First-principles data

RPBE ΔSCF on r2SCAN+rVV10 geometries gives a Sb atom (bonded to 3 C, and to 3 Cu of the surface) of intact adsorbed SbMe3 on bare Cu(111) (coverage 1.14 per nm²) (remark: its lab check passed, but had no case like this; its calibration, in a metal, may not carry over) a core-level Sb 3d5/2 binding energy (from the Fermi level, calibrated to one measured line) of 529.06 eV.